Calculations on Ca3Pd2Sn7 (Cmmm) with r2SCAN meta-GGA yield a mean Bader charge (Ca) of 1.40 e, a mean Bader charge (Pd) of -0.99 e and a mean Bader charge (Sn) of -0.32 e.

Calculations on perovskite SrBiO3 with r2SCAN meta-GGA yield a mean Bader charge (Sr) of 1.63 e, a mean Bader charge (Bi) of 2.24 e and a mean Bader charge (O) of -1.29 e.